First-principles data

Compound  Case  Method  Remark  Result
a-Si<sub>3</sub>N<sub>4</sub> with 4.3 NH<sub>2</sub>/nm² and 4.3 NH/nm²  butylamine adsorbed, 1.16 nm² periodic slab model  transition-state theory on ωB97M-V//r2SCAN+rVV10  not checked against measurements; one patch of a glass that a learned potential made; the slab has a lower form  Arrhenius activation energy E<sub>a</sub>,des for desorption of the intact molecule, T = 250 °C 0.78 eV; log10[k<sub>des</sub>,mol (s⁻¹)] at 150 °C 9.2; log10[k<sub>des</sub>,mol (s⁻¹)] at 250 °C 10.9; log10[k<sub>des</sub>,mol (s⁻¹)] at 350 °C 12.1; log10[k<sub>des</sub>,mol (s⁻¹)] at 450 °C 13.0
amorphous TiO<sub>2</sub> surface with an OH density of 4.1 nm⁻²  tricarbonyl(1,3-cyclohexadiene)ruthenium adsorbed, 1.46 nm² periodic slab model  transition-state theory on optB88-vdW//r2SCAN+rVV10  not checked against measurements; one patch of a glass that a learned potential made  Arrhenius activation energy E<sub>a</sub>,des for desorption of the intact molecule, T = 250 °C 1.01 eV; log10[k<sub>des</sub>,mol (s⁻¹)] at 150 °C 6.0; log10[k<sub>des</sub>,mol (s⁻¹)] at 250 °C 8.4; log10[k<sub>des</sub>,mol (s⁻¹)] at 350 °C 9.9; log10[k<sub>des</sub>,mol (s⁻¹)] at 450 °C 11.0
TiN (100), bare  p-toluidine adsorbed, 1.16 nm² periodic slab model  transition-state theory on rev-vdW-DF2//r2SCAN+rVV10  not checked against measurements  Arrhenius activation energy E<sub>a</sub>,des for desorption of the intact molecule, T = 250 °C 1.21 eV; log10[k<sub>des</sub>,mol (s⁻¹)] at 150 °C 4.0; log10[k<sub>des</sub>,mol (s⁻¹)] at 250 °C 6.8; log10[k<sub>des</sub>,mol (s⁻¹)] at 350 °C 8.6; log10[k<sub>des</sub>,mol (s⁻¹)] at 450 °C 9.9
methylated amorphous SiO2 (a model of SiOCH), with 2.8 Si-CH3 and 1.4 OH per nm²  (tert-butyl)phosphine adsorbed, 1.45 nm² cell  transition-state theory on optB88-vdW//r2SCAN+rVV10  not checked against measurements; one patch of a glass that a learned potential made; the slab may have a lower form  Arrhenius activation energy E<sub>a</sub>,des for desorption of the intact molecule, T = 250 °C 0.70 eV; log10[k<sub>des</sub>,mol (s⁻¹)] at 150 °C 8.3; log10[k<sub>des</sub>,mol (s⁻¹)] at 250 °C 9.9; log10[k<sub>des</sub>,mol (s⁻¹)] at 350 °C 11.0; log10[k<sub>des</sub>,mol (s⁻¹)] at 450 °C 11.7
bare Cu(111)  bis(ethylcyclopentadienyl)ruthenium adsorbed on a full inhibitor layer of CF3COOH (bound by CF3COOH → C2O2F3* + ½ H2; 6.1 per nm²), less one molecule per cell,, 1.48 nm² cell  transition-state theory on r2SCAN+rVV10  not checked against measurements; the adsorbed precursor is ionized, so this holds only at about one per cell; with estimated vibrations  Arrhenius activation energy E<sub>a</sub>,des for desorption of the intact molecule, T = 250 °C 1.00 eV; log₁₀ of the Arrhenius prefactor for desorption of the intact molecule, in s⁻¹, at 250 °C 18.2; log10[k<sub>des</sub>,mol (s⁻¹)] at 150 °C 6.4; log10[k<sub>des</sub>,mol (s⁻¹)] at 250 °C 8.6; log10[k<sub>des</sub>,mol (s⁻¹)] at 350 °C 10.2
bare Mo(110)  pentakis(dimethylamido)tantalum adsorbed, 1.12 nm² cell  transition-state theory on rev-vdW-DF2//r2SCAN+rVV10  this method missed its lab check on desorption; the adsorbed molecule has a nearly broken bond  Arrhenius activation energy E<sub>a</sub>,des for desorption of the intact molecule, T = 250 °C 2.19 eV; log10[k<sub>des</sub>,mol (s⁻¹)] at 150 °C -3.8; log10[k<sub>des</sub>,mol (s⁻¹)] at 250 °C 1.2; log10[k<sub>des</sub>,mol (s⁻¹)] at 350 °C 4.5; log10[k<sub>des</sub>,mol (s⁻¹)] at 450 °C 7.0
amorphous Al<sub>2</sub>O<sub>3</sub> surface with an OH density of 7.2 nm⁻²  MoO2Br2 adsorbed on a full inhibitor layer of (dimethylamino)trimethylsilane (bound by SiMe3(NMe2) + H* → SiC3H9* + C2H7N; 2.7 per nm²), less one molecule per cell,, 1.11 nm² periodic slab model  transition-state theory on r2SCAN+rVV10  not checked against measurements; one patch of a glass that a learned potential made; the slab has a lower form; with estimated vibrations  Arrhenius activation energy E<sub>a</sub>,des for desorption of the intact molecule, T = 400 °C 1.42 eV; log₁₀ of the Arrhenius prefactor for desorption of the intact molecule, in s⁻¹, at 400 °C 17.4; log10[k<sub>des</sub>,mol (s⁻¹)] at 250 °C 3.7; log10[k<sub>des</sub>,mol (s⁻¹)] at 400 °C 6.8; log10[k<sub>des</sub>,mol (s⁻¹)] at 550 °C 8.7
amorphous InGaZnO<sub>4</sub> surface with an OH density of 6.9 nm⁻²  aniline adsorbed, 1.16 nm² periodic slab model  transition-state theory on ωB97M-V//r2SCAN+rVV10  not checked against measurements; one patch of a glass that a learned potential made; the slab has a lower form  Arrhenius activation energy E<sub>a</sub>,des for desorption of the intact molecule, T = 250 °C 1.15 eV; log10[k<sub>des</sub>,mol (s⁻¹)] at 150 °C 4.7; log10[k<sub>des</sub>,mol (s⁻¹)] at 250 °C 7.3; log10[k<sub>des</sub>,mol (s⁻¹)] at 350 °C 9.1; log10[k<sub>des</sub>,mol (s⁻¹)] at 450 °C 10.4
bare (110) face of tungsten  tris(dimethylamino)silane adsorbed on a full inhibitor layer of aniline (bound by aniline → C6H6N* + ½ H2; 2.0 per nm²), 1.48 nm² periodic slab model  transition-state theory on r2SCAN+rVV10  not checked against measurements; its electronic state is in doubt; with estimated vibrations  Arrhenius activation energy E<sub>a</sub>,des for desorption of the intact molecule, T = 250 °C 0.86 eV; log₁₀ of the Arrhenius prefactor for desorption of the intact molecule, in s⁻¹, at 250 °C 18.3; log10[k<sub>des</sub>,mol (s⁻¹)] at 150 °C 8.0; log10[k<sub>des</sub>,mol (s⁻¹)] at 250 °C 10.0; log10[k<sub>des</sub>,mol (s⁻¹)] at 350 °C 11.3
bare (0001) face of ruthenium  (cyclopentadienyl)tris(dimethylamido)hafnium adsorbed on a full inhibitor layer of diethyl sulfide (bound by Et2S → C2H5S* + C2H5*; 2.5 per nm²), 1.57 nm² periodic slab model  transition-state theory on optB88-vdW//r2SCAN+rVV10  not checked against measurements; with estimated vibrations  Arrhenius activation energy E<sub>a</sub>,des for desorption of the intact molecule, T = 250 °C 0.99 eV; log10[k<sub>des</sub>,mol (s⁻¹)] at 150 °C 7.3; log10[k<sub>des</sub>,mol (s⁻¹)] at 250 °C 9.6; log10[k<sub>des</sub>,mol (s⁻¹)] at 350 °C 11.1
bare (111) face of platinum  MoO2Cl2 adsorbed on a full inhibitor layer of ethanol (bound by EtOH → C2H5O* + ½ H2; 4.2 per nm²), less one molecule per cell,, 1.67 nm² periodic slab model  transition-state theory on optB88-vdW//r2SCAN+rVV10  not checked against measurements; with estimated vibrations  Arrhenius activation energy E<sub>a</sub>,des for desorption of the intact molecule, T = 400 °C 0.84 eV; log10[k<sub>des</sub>,mol (s⁻¹)] at 250 °C 8.8; log10[k<sub>des</sub>,mol (s⁻¹)] at 400 °C 10.6; log10[k<sub>des</sub>,mol (s⁻¹)] at 550 °C 11.7
amorphous HfO<sub>2</sub> surface with an OH density of 6.7 nm⁻²  tetrakis(ethylmethylamido)hafnium adsorbed on a full inhibitor layer of aniline (bound by aniline + OH* → C6H6N* + H2O; 4.2 per nm²), less one molecule per cell,, 1.19 nm² periodic slab model  transition-state theory on optB88-vdW//r2SCAN+rVV10  not checked against measurements; crowded by its periodic images; one patch of a glass that a learned potential made; with estimated vibrations  Arrhenius activation energy E<sub>a</sub>,des for desorption of the intact molecule, T = 250 °C 1.17 eV; log10[k<sub>des</sub>,mol (s⁻¹)] at 150 °C 6.4; log10[k<sub>des</sub>,mol (s⁻¹)] at 250 °C 9.1; log10[k<sub>des</sub>,mol (s⁻¹)] at 350 °C 10.9
Cu<sub>2</sub>O(100) with 5.6 bridging OH/nm² (model of native copper oxide)  tricarbonyl(trimethylenemethane)ruthenium adsorbed on a full inhibitor layer of aniline (bound by aniline + OH* → C6H6N* + H2O; 4.2 per nm²), less one molecule per cell,, 1.43 nm² periodic slab model  transition-state theory on optB88-vdW//r2SCAN+rVV10  not checked against measurements; with estimated vibrations  Arrhenius activation energy E<sub>a</sub>,des for desorption of the intact molecule, T = 250 °C 0.73 eV; log10[k<sub>des</sub>,mol (s⁻¹)] at 150 °C 8.9; log10[k<sub>des</sub>,mol (s⁻¹)] at 250 °C 10.6; log10[k<sub>des</sub>,mol (s⁻¹)] at 350 °C 11.7
a-WO<sub>3</sub> with 4.1 OH/nm² (W native oxide model)  bis(ethylcyclopentadienyl)ruthenium adsorbed, 1.46 nm² periodic slab model  transition-state theory on HSE06-D3(BJ)//r2SCAN+rVV10  not checked against measurements; one patch of a glass that a learned potential made  Arrhenius activation energy E<sub>a</sub>,des for desorption of the intact molecule, T = 250 °C 1.13 eV; log10[k<sub>des</sub>,mol (s⁻¹)] at 150 °C 4.4; log10[k<sub>des</sub>,mol (s⁻¹)] at 250 °C 7.0; log10[k<sub>des</sub>,mol (s⁻¹)] at 350 °C 8.7; log10[k<sub>des</sub>,mol (s⁻¹)] at 450 °C 9.9